First-principles data

We ran r2SCAN+rVV10//rev-vdW-DF2 on the reaction Hf(CH3)2Cp2* + H* → Hf(CH3)Cp2* + CH4* on Si-terminated HfSi(210) (axes b < c < a) (remark: the same calculation in rev-vdW-DF2 missed its lab check; the saddle is only one stage's, and another may be higher; DFT didn't follow the whole path) and found that its activation barrier with respect to the separately adsorbed reactants is 1.59 eV. When the reaction RuF5* + Al* → RuF4* + AlF* on Ru(0001) precovered with 13.8 Al per nm² (1.02 nm² cell) is calculated with RPBE//rev-vdW-DF2 (remark: an adsorbed state may be short-lived; it may split as it lands; the surface itself rearranges; the barrier may be too high, as the path starts above the reactants' lowest state; further bonds break past the saddle), the activation barrier with respect to the separately adsorbed reactants is 1.49 eV. When transfer of the acac ligand from Rh(acac)* to O*, forming Rh* and CH₃C(O)₂CHC(CH₃)O* on rhodium (100) (acac: acetylacetonate) is calculated with r2SCAN+rVV10//rev-vdW-DF2 (remark: the same calculation in rev-vdW-DF2 missed its lab check), the activation barrier with respect to the separately adsorbed reactants is 1.57 eV. We ran optB88-vdW//rev-vdW-DF2 on the reaction H2O* + F* → HF* + OH* on Al/Cu-terminated η2-CuAl(001) (axes b < c < a) (remark: the same calculation in rev-vdW-DF2 missed its lab check; a lower minimum lies just before the saddle) and found that its activation barrier with respect to the separately adsorbed reactants is 1.11 eV. When the H₂O* + O* → 2 OH* step on the (211) surface of Ir, precovered with 9.1 O per nm² (in-plane cell area 1.09 nm²) is calculated with RPBE//rev-vdW-DF2 (remark: the layer rearranges into a higher form than its reference, and a lower one may exist; the layer has a lower arrangement that the search missed; the search may have missed a lower arrangement of the layer), the activation barrier with respect to the separately adsorbed reactants is 0.47 eV and the activation energy of the reverse reaction from the separately adsorbed products is 0.49 eV. When the reaction H2O* + O* → 2 OH* on Al-terminated D023-ZrAl3(110) is calculated with optB88-vdW//rev-vdW-DF2 (remark: the same calculation in rev-vdW-DF2 missed its lab check; the barrier may be too low, as DFT didn't follow the whole path), the activation barrier with respect to the separately adsorbed reactants is 0.19 eV. When the reaction Ni(acac)* + H* → Ni* + Hacac* on Al-terminated NiAl(100) (Hacac: acetylacetone (enol), acac: acetylacetonate) is calculated with r2SCAN+rVV10//rev-vdW-DF2 (remark: the same calculation in rev-vdW-DF2 missed its lab check; the saddle is only one stage's, and another may be higher; DFT didn't follow the whole path; an earlier saddle may be higher), the activation barrier with respect to the separately adsorbed reactants is 2.06 eV. When the surface reaction NH₂(ads) + O(ads) → NH(ads) + OH(ads) on Hf/N-terminated HfN(100) is calculated with r2SCAN+rVV10//rev-vdW-DF2 (remark: the same calculation in rev-vdW-DF2 missed its lab check), the activation barrier with respect to the separately adsorbed reactants is 0.50 eV. When the reaction CH₃C(CH₃)O* + O* → CH₃C(CH₂)O* + OH* on the W(110) surface is calculated with r2SCAN+rVV10//rev-vdW-DF2 (remark: the same calculation in rev-vdW-DF2 missed its lab check), the activation barrier with respect to the separately adsorbed reactants is 1.36 eV. When the reaction Mo((CH3)3CN)2(N(CH3)2)2* + O* → Mo((CH3)3CN)2(CH3NCH2)(N(CH3)2)* + OH* on Mo(321) precovered with 7.8 O per nm² (1.67 nm² cell) is calculated with rev-vdW-DF2 (remark: this method missed its lab check on clean surfaces' barriers; the layer rearranges into a higher form than its reference, and a lower one may exist; it may split as it lands), the activation barrier with respect to the separately adsorbed reactants is 1.90 eV. We ran r2SCAN+rVV10//rev-vdW-DF2 on the reaction MoO2Br2* + H* → MoO2Br* + HBr* on Mo/Si-terminated tetragonal MoSi2(110) (remark: the same calculation in rev-vdW-DF2 missed its lab check; the saddle is mainly another motion than the bond's breaking) and found that its activation barrier with respect to the separately adsorbed reactants is 1.60 eV. When the reaction Si3H8* + Cl* → SiH3SiH2SiH2* + HCl* on Si-terminated MnP-type RhSi(011) (axes b < a < c) precovered with 7.6 Cl per nm² (in-plane cell area 1.58 nm²) is calculated with rev-vdW-DF2 (remark: this method missed its lab check on clean surfaces' barriers; an adsorbed state may be short-lived; the layer rearranges into a higher form than its reference, and a lower one may exist), the activation barrier with respect to the separately adsorbed reactants is 1.00 eV. When the reaction Ni(tmeda)Cl2* + Al(CH3)2* → Ni(tmeda)Cl* + Al(CH3)2Cl* on Ni(111) (tmeda: tetramethylethylenediamine) is calculated with rev-vdW-DF2 (remark: this method missed its lab check; the path may rise further; only an estimate, as no saddle converged; the top lies below the separated reactants or products), the activation barrier with respect to the separately adsorbed reactants is -0.14 eV. When the reaction TiCpCl3* + Si* → TiCpCl2* + SiCl* on Si/Ti-terminated C54-TiSi2(131) (axes a < b < c) is calculated with rev-vdW-DF2 (remark: this method missed its lab check; the barrier may be too low, as DFT didn't follow the whole path), the activation barrier with respect to the separately adsorbed reactants is 0.63 eV. We ran rev-vdW-DF2 on the reaction of adsorbed cyclo[CCH₂CH₂CHCCHCH₂CH] with adsorbed O to adsorbed cyclo[CCHCH₂CHCCHCH₂CH] and OH on Pt(111) (remark: this method missed its lab check) and found that its activation barrier with respect to the separately adsorbed reactants is 1.40 eV. We ran optB88-vdW//rev-vdW-DF2 on the reaction Si2H6* + Cl* → SiH3SiH2* + HCl* on Ru/Si-terminated CsCl-type RuSi(110) precovered with 7.2 Cl per nm² (in-plane cell area 0.97 nm²) (remark: the same calculation in rev-vdW-DF2 missed its lab check on clean surfaces' barriers; the surface itself rearranges; the layer rearranges into a higher form than its reference, and a lower one may exist; the barrier may be far too high, as the path may not begin at the reactant's lowest pose) and found that its activation barrier with respect to the separately adsorbed reactants is 1.41 eV. When the MoI₄* + SiH₃* → MoI₃* + SiH₃I* step on the (110) surface of Mo₅Si₃ with Si termination is calculated with r2SCAN+rVV10//rev-vdW-DF2 (remark: the same calculation in rev-vdW-DF2 missed its lab check; only an estimate, as no saddle converged), the activation barrier with respect to the separately adsorbed reactants is 0.91 eV. We ran r2SCAN+rVV10//rev-vdW-DF2 on the reaction Ru(Cp)* + H* → Ru* + CpH* on Al-terminated RuAl(100) (remark: the same calculation in rev-vdW-DF2 missed its lab check; the saddle is only one stage's, and another may be higher; DFT didn't follow the whole path; the saddle is mainly another motion than the bond's breaking) and found that its activation barrier with respect to the separately adsorbed reactants is 2.41 eV. When the reaction Al(CH3CH(CH2)CH3)3Cl* + Cu* → Al(CH3CH(CH2)CH3)2Cl* + Cu(CH3CH(CH2)CH3)* on Al/Cu-terminated θ-CuAl2(101) is calculated with r2SCAN+rVV10//rev-vdW-DF2 (remark: the same calculation in rev-vdW-DF2 missed its lab check; only an estimate, as no saddle converged), the activation barrier with respect to the separately adsorbed reactants is 0.54 eV. We ran RPBE//rev-vdW-DF2 on the reaction Cu(hfac)(vtms)* + H* → Cu(vtms)* + Hhfac* on Cu(111) (Hhfac: hexafluoroacetylacetone (enol), hfac: hexafluoroacetylacetonate, vtms: vinyltrimethylsilane, SiC5H12) (remark: the saddle is only one stage's, and another may be higher; DFT didn't follow the whole path) and found that its activation barrier with respect to the separately adsorbed reactants is 0.80 eV. When the reaction Ni(tmeda)Cl2* + Al* → Ni(tmeda)Cl* + AlCl* on Al-terminated Ni2Al3(10-11) (tmeda: tetramethylethylenediamine) is calculated with r2SCAN+rVV10//rev-vdW-DF2 (remark: the same calculation in rev-vdW-DF2 missed its lab check; the barrier may be too low, as DFT didn't follow the whole path), the activation barrier with respect to the separately adsorbed reactants is 0.73 eV. We ran rev-vdW-DF2 on the reaction acac* + H2O2* → Hacac* + OOH* on Co(0001) (Hacac: acetylacetone (enol), acac: acetylacetonate) (remark: this method missed its lab check; only an estimate, as no saddle converged; a reactant or product has no intact minimum; further bonds break past the saddle) and found that its activation barrier with respect to the separately adsorbed reactants is 0.62 eV. We ran RPBE//rev-vdW-DF2 on the reaction Ni(CH2CHCH2)(Cp)* + H* → Ni(Cp)* + CH3CHCH2* on Ni-terminated δ-Ni2Si(100) (axes b < a < c) precovered with 7.6 H per nm² (in-plane cell area 1.05 nm²) (remark: the layer rearranges into a higher form than its reference, and a lower one may exist; an adsorbate's ring lies on the surface, and has nearly left its metal; the barrier may be too low, as DFT didn't follow the whole path; DFT didn't follow the whole path) and found that its activation barrier with respect to the separately adsorbed reactants is 0.74 eV. When the reaction H2* + Cl* → HCl* + H* on Si-terminated TaSi2(10-12) precovered with 9.2 Cl per nm² (in-plane cell area 1.53 nm²) is calculated with rev-vdW-DF2 (remark: this method missed its lab check on clean surfaces' barriers; the surface itself rearranges; the layer rearranges into a lower form than its reference; the layer rearranges into a higher form than its reference, and a lower one may exist; an adsorbed state may be short-lived; the layer has a lower arrangement that the search missed; may include a further rebuilding of the surface; the layer is metastable), the activation barrier with respect to the separately adsorbed reactants is 1.29 eV.